Task: estimate the transition-state theory on r2SCAN+rVV10 result for the reaction C2H5O* → C2H4 + OH* at a full inhibitor layer of ethanol (bound by EtOH + OH* → C2H5O* + H2O; 3.4 per nm²) on a-MoO₃ surface (4.1 OH nm⁻²) representing the native oxide of molybdenum (surface cell area 1.46 nm²) (remark: this method missed its lab check on layers' densities and losses; from a constrained structure, not a true saddle; one patch of a glass that a learned potential made; with estimated vibrations).
Answer: common logarithm of the preexponential factor (in s⁻¹) of the forward rate constant at 250 °C 13.5 and log10 of the forward rate constant in s⁻¹ at 250 °C -0.7

Q: What does transition-state theory on r2SCAN+rVV10 give for the reaction C2H5O* → C2H4 + OH* at a full inhibitor layer of ethanol (bound by EtOH + OH* → C2H5O* + H2O; 3.4 per nm²) on a-SiO₂ slab with 4.1 surface OH per nm² (surface cell area 1.45 nm²) (remark: this method missed its lab check on layers' densities and losses; one patch of a glass that a learned potential made; the slab has a lower form; with estimated vibrations)?
A: The common logarithm of the preexponential factor (in s⁻¹) of the forward rate constant at 250 °C is 12.7 and the log10 of the forward rate constant in s⁻¹ at 250 °C is -10.7.

Q: What does transition-state theory on r2SCAN+rVV10 give for the reaction C4H7O2* + H* → nPrCOOH at a full inhibitor layer of butanoic acid (bound by nPrCOOH + NH2* → C4H7O2* + NH3; 4.3 per nm²) on non-crystalline Si₃N₄ with 4.3 surface NH₂ and 4.3 surface NH per square nanometer (surface cell area 1.16 nm²) (remark: this method missed its lab check on layers' densities and losses; a higher saddle may lie on the way; its edge-sharing tetrahedra may be unusually reactive; one patch of a glass that a learned potential made; the slab has a lower form; with estimated vibrations)?
A: The common logarithm of the preexponential factor (in s⁻¹) of the forward rate constant at 250 °C is 13.2 and the log10 of the forward rate constant in s⁻¹ at 250 °C is -12.5.

Q: What does transition-state theory on r2SCAN+rVV10 give for the reaction CH3O3S* → CH3O2S* + O* at a full inhibitor layer of methanesulfonic acid (bound by MeSO3H → CH3SO3* + ½ H2; 5.7 per nm²) on clean (0001) surface of ruthenium (surface cell area 1.57 nm²) (remark: this method missed its lab check on layers' densities and losses; with estimated vibrations)?
A: The common logarithm of the preexponential factor (in s⁻¹) of the forward rate constant at 250 °C is 15.0 and the log10 of the forward rate constant in s⁻¹ at 250 °C is -2.8.